DFT results

molybdenum silicide Mo3Si (Pm-3n), Ar_i, at 1 bar Ar, assuming no compound formation / r2SCAN (remark: not checked against measurements; the small cell strains the interstitial, raising its energy) / log10 of the equilibrium concentration of dissolved Ar in atoms per host atom at 100 °C -194.7 / log10 of the equilibrium concentration of dissolved Ar in atoms per host atom at 400 °C -111.1 / log10 of the equilibrium concentration of dissolved Ar in atoms per host atom at 800 °C -72.4